Zr2As3Se [P4mm], (001) surface by DFT-PBEsol => surface formation energy 0.7 J/m2
B2 ZrCo [Pm-3m], (110) surface by DFT-r2SCAN => surface formation energy 2.0 J/m2